DFT results

compound & space group & case & method & energy difference ΔE with respect to the unstrained lattice [meV/atom] & stress along the uniaxial loading direction (positive for tension) [GPa] \\
\hline
ReAl$_{6}$ & Cmcm, no. 63 & +2.4% [100] uniaxial strain, lateral dimensions fixed & PET-OMAD-S (machine-learned potential) & 5.665 & 4.561 \\